[LDA] Nb2AlMo (Fm-3m): density of electronic states g(E) within roughly 0.4 eV on either side of the Fermi level = 0.906 states/eV per atom
[HSE06] RhCu7 (Fm-3m), neutral Rh-on-Cu antisite (next to 12 Cu), 32-atom cell: density of electronic states g(E) within roughly 0.4 eV on either side of the Fermi level = 0.360 states/eV per atom
[r2SCAN+D3(BJ)-ATM] SrCa₂MgAu₄(101̄0) surface (No. 166), t_film = 7.2 Å (remark: doubtful: it includes the strain energy of another functional's geometry): γ_surf = 0.9 J/m²
[r2SCAN+rVV10] CsNiC₂N₂Br (No. 139), neutral vacancy on the N sublattice, supercell size: 28 atoms: total magnetic moment per cell = 5 μB, maximum site-projected spin moment = 1.617 μB
[r2SCAN] Sc₂Rh₄ZnGe (No. 12) (remark: doubtful: the average over energy may be far from the value at the Fermi level itself, and can even change the other way): density of electronic states g(E) within roughly 0.4 eV on either side of the Fermi level = 0.238 states/eV per atom
[HSE06] cadmium germanium nitride(010) surface (No. 33), t_film = 10.3 Å: avg. NN distance r_NN = 1.915 Å, distance between the top and bottom atomic planes of the slab = 9.150 Å, shortest interatomic distance = 1.755 Å
[BEEF-vdW] Sc₅CoAg₄(110) surface (No. 123), t_film = 4.6 Å (remark: doubtful): net spin moment = 0.0 μ_B/atom
[PBEsol] TiAuIn2 (P4/mmm), Cd substituting for In, 1 in 16: density of electronic states g(E) within roughly 0.4 eV on either side of the Fermi level = 0.563 states/eV per atom
[vdW-DF-cx] NaAuSe₂(010) surface (No. 14), t_film = 4.2 Å: VBM depth below vacuum = 4.6 eV
[SG4] Zr6AuBi2 (P31m), neutral Au-on-Zr antisite (11-fold site), 27-atom cell, from the pure elements (remark: doubtful: it includes the strain energy of another functional's geometry): energy of formation = 1.4 eV
[r2SCAN+D3(BJ)-ATM+SOC] Pt₉Pd₂Sb (No. 123), neutral vacancy on the Pt sublattice (site 2 of 4), 24-atom cell, chemical potentials of the pure elements (remark: doubtful: it includes the strain energy of another functional's geometry): energy of formation = 1.1 eV
[r2SCAN] HfMo3Se2Te6 (P3m1), Br substituting for Te (site 6 of 6), 1 in 24 (remark: doubtful: it includes the strain energy of another functional's geometry): energy of substitution = -1.3 eV
[EV93] FeVO4 (I-4m2), Sn substituting for V, 1 in 4 (remark: doubtful): total magnetic moment per cell = 0.086 μB, maximum site-projected spin moment = 3.640 μB
[PET-OMat-S (machine-learned potential)] YZrN₂ (No. 123): C44 = 131.8 GPa, polycrystalline Poisson's ratio ν (Hill average) = 0.208, longitudinal wave speed c_L in a polycrystal = 7.589 km s⁻¹, transverse sound velocity v_t of the polycrystalline aggregate = 4.606 km s⁻¹, θ_D from elastic constants = 640.2 K
[HSE06] Ni₄Cu₅ (No. 139) (remark: doubtful: the cells may be in different spin or electronic states, so their differences needn't come from the stated change): density of electronic states g(E) within roughly 0.2 eV on either side of the Fermi level = 0.295 states/eV per atom, spin polarisation near the Fermi level = -27.87 %, maximum site-projected spin moment = 0.755 μB
[DD-r2SCANH] InGa₂Al₃P₆ (No. 156), neutral vacancy on the P sublattice (next to 3 Al and 1 Ga), supercell size: 48 atoms: calculated HOMO-LUMO gap = 0.000 eV
[HSE06] Sr₃MgIn(001) surface (No. 63), t_film = 5.8 Å: calculated band gap E_g = 0.0 eV
[OFR2] Co₅Al₂Ga₄ (No. 44): density of electronic states g(E) within roughly 0.4 eV on either side of the Fermi level = 0.483 states/eV per atom
[PBEsol] Na₂ZnSiSe₄ (No. 82) (remark: without LO-TO splitting): maximum zone-center phonon frequency (no LO-TO splitting) = 413 cm⁻¹
[HSE06] Mg2AgGaSe4 (I-42m): a-axis lattice constant = 6.019 Å, c-axis length = 11.38 Å, crystallographic density D_x = 4.368 g/cm³, avg. NN distance r_NN = 2.490 Å, shortest interatomic distance = 2.418 Å
[HSE06] Pd₄Au₅(001) surface (No. 71), t_film = 11.9 Å (remark: doubtful: it includes the strain energy of another functional's geometry): γ_surf = 1.4 J/m²
[PBEsol] Ti₈NbWN₁₀ (No. 65): calculated band gap E_g = 0.0 eV
[rVV10] Bi₃S₄ (No. 166), P substitutional on S (3-fold site), 1 out of 16: density of electronic states g(E) within roughly 0.4 eV on either side of the Fermi level = 0.323 states/eV per atom
[r2SCAN+D3(BJ)-ATM] Ta₃Ge₂ (No. 127): density of electronic states g(E) within roughly 0.4 eV on either side of the Fermi level = 0.463 states/eV per atom
[rMS-RPBEl] Mg₆Ga₅Al (No. 71), neutral vacancy on the Mg sublattice (next to 2 Al, 6 Ga and 4 Mg), supercell size: 36 atoms: density of electronic states g(E) within roughly 0.4 eV on either side of the Fermi level = 0.358 states/eV per atom
[HSE06] Cd2SnS2Se (P3m1), (11-20) surface, 7.9 Å film: VBM depth below vacuum = 5.0 eV
[rVV10] nickel(II) chloride (No. 186): net spin moment = 0.7 μ_B/atom
[rVV10] HfZr₃STe₇ (No. 156), Y substitutional on Hf, 1 out of 4: energy of substitution = -0.9 eV
[PET-OMat-S (machine-learned potential)] NaGeP (No. 186), neutral Ge-on-P antisite, 24-atom cell, chemical potentials of the pure elements: energy of formation = 1.1 eV
[MS1] ordered In₀.₅Ga₀.₅Sn (No. 123), Cd substitutional on Ga, 1 out of 8 (remark: doubtful: it includes the strain energy of another functional's geometry): energy of substitution = 0.4 eV
[PBEsol] ZnAl(110) surface (No. 123), t_film = 6.0 Å: density of electronic states g(E) within roughly 0.2 eV on either side of the Fermi level = 0.454 states/eV per atom
[r2SCAN] NaBa₂RuO₆(110) surface (No. 225), t_film = 8.7 Å: avg. NN distance r_NN = 2.084 Å, distance between the top and bottom atomic planes of the slab = 8.219 Å, shortest interatomic distance = 1.767 Å